According to DFT (PBEsol), Ir3 Li1 (#123) (lattice parameters set to Ir3Zn values) (remark: doubtful) has an electronic density of states near the Fermi level (within about 0.2 eV) of 0.680 states/eV per atom.

According to r2SCAN+SOC, TaPtCu4 (F-43m) has an electronic density of states near the Fermi level (within about 0.2 eV) of 0.511 states/eV per atom.

According to optPBE-vdW, Ag1 Al5 (#47) has an electronic density of states near the Fermi level (within about 0.2 eV) of 0.382 states/eV per atom.

At the DFT (PBEsol) level, C2 Hf1 Zr2 (#166) shows an electronic density of states near the Fermi level (within about 0.2 eV) of 0.392 states/eV per atom, a Voigt–Reuss–Hill shear modulus of 88.55 GPa, an isotropic Young's modulus in the Voigt–Reuss–Hill (VRH) scheme of 222.7 GPa, a C11 of 368.2 GPa, a C12 of 82.45 GPa and a C13 of 58.12 GPa.

At the HISS level, Pd2 Zn3 (#166) shows an electronic density of states near the Fermi level (within about 0.2 eV) of 0.147 states/eV per atom.

At the HSEsol level, Ir2MgGa (Fm-3m) shows an electronic density of states near the Fermi level (within about 0.2 eV) of 0.189 states/eV per atom and a mean carrier speed at the Fermi energy of 12.87 10⁵ m/s.

At the hybrid DFT (HSE06) level, As2 Mo1 (#12) ((001) plane strained biaxially by +0.8%) shows an electronic density of states near the Fermi level (within about 0.2 eV) of 0.192 states/eV per atom, a strain-induced change in total energy of 2.143 meV atom⁻¹ and a ⟨σ_∥⟩ (tension positive) of 2.578 GPa.

At the hybrid DFT (HSE06) level, Sn1 V1 (#139) shows an electronic density of states near the Fermi level (within about 0.2 eV) of 0.427 states/eV per atom and a mean carrier speed at the Fermi energy of 5.003 10⁵ m/s.

According to hybrid DFT (HSE06), NiSi (Pmmn) has an electronic density of states near the Fermi level (within about 0.2 eV) of 0.193 states/eV per atom and a mean carrier speed at the Fermi energy of 8.044 10⁵ m/s.

According to DFT (PBEsol), PtB (I41/amd) has an electronic density of states near the Fermi level (within about 0.2 eV) of 0.512 states/eV per atom.

At the rVV10 level, S2 Se4 Ti1 Zr2 (#164) shows an electronic density of states near the Fermi level (within about 0.2 eV) of 0.238 states/eV per atom, a Voigt–Reuss–Hill shear modulus of 22.62 GPa, an isotropic Young's modulus in the Voigt–Reuss–Hill (VRH) scheme of 56.35 GPa, a C11 of 107.5 GPa, a C12 of 24.78 GPa and a C13 of 13.72 GPa.

At the HISS level, P1 Ti1 (#187) shows an electronic density of states near the Fermi level (within about 0.2 eV) of 0.162 states/eV per atom, a spin polarization ratio near the Fermi energy of 28.20 % and a max. atomic spin moment m_s of 0.708 μB.

According to DFT (PBEsol), P3 Y2 Zr1 (#139) has an electronic density of states near the Fermi level (within about 0.2 eV) of 0.260 states/eV per atom.

At the GAM level, V3NbN4 (Pmm2) shows an electronic density of states near the Fermi level (within about 0.2 eV) of 0.143 states/eV per atom.

According to PBEsol+U, LaNiO3 (R-3c) has an electronic density of states near the Fermi level (within about 0.2 eV) of 0.292 states/eV per atom.

At the r2SCAN+rVV10 level, Ag1 Au1 Pt1 Y1 (#119) (+1% uniaxial deformation along [001], cell otherwise fixed) shows an electronic density of states near the Fermi level (within about 0.2 eV) of 0.386 states/eV per atom, a mean carrier speed at the Fermi energy of 5.641 10⁵ m/s, a strain-induced change in total energy of 1.140 meV atom⁻¹ and a σ_uniaxial (tensile > 0) of 1.994 GPa.